P-4m2 Si₃Ge doped with 1.5×10²¹ cm⁻³ B (4.17% of the Si sites), ordered alloy, periodic array of neutral dopants, site beside 4 Si, at the undoped r2SCAN lattice, site symmetry -42m, no spin-orbit coupling by TASK on r2SCAN geometries (remark: the same calculation in HSE06 missed its lab check; another form is close in energy, and other methods may prefer it) -> calculated doping-induced band gap change between the host-like band edges -0.109 eV
OH-covered SiO₂ (101) surface (α-cristobalite model) with 4.9 (Si-O)3Si-OH groups per nm², etch step (*NH)(*O)2SiF + HCl(g) → (*O)2SiClF···*NH2 (HCl adding across the Si-N back bond; NH in place of one of the site's O neighbours), 1.63 nm² cell by ωB97M-V//r2SCAN+rVV10 (remark: not checked against measurements) -> adsorption energy before reaction (negative if bound) -0.32 eV, energy of the product relative to the separated reactants 0.34 eV, ΔE_rxn (separated reactants → product, most favourable site found) 0.09 eV